Calculations on an O atom (bonded to 2 Ga and 1 Zn; 3.16 Å from the defect) at an O vacancy (charge 0; the missing O was bonded to 1 In and 3 Zn; nearest metals In at 1.4 Å, Zn at 1.7 Å, Zn at 2.1 Å, Zn at 2.4 Å and Ga at 3.7 Å) in a-InGaZnO₄ (cooling rate 270 K/ps) with DFT (r2SCAN) (remark: not checked against measurements; a learned potential made the glass; with the core hole its sign may differ) yield an O 1s binding energy shift without final-state effects, relative to the O average in the defect-free film of 0.74 eV and an initial-state O 1s core-level binding energy shift relative to the same atom in the defect-free structure of 0.17 eV.